Computed values

B3LYP-D3(BJ) predicts that the 1:1 complex of H-bond donor SiH3OH with acceptor SH(CH3) has a donor X–H bond elongation of 1.15 pm.

B3LYP-D3(BJ) predicts that SiH3OH···O(CH3)2 has a donor X–H bond elongation of 1.58 pm.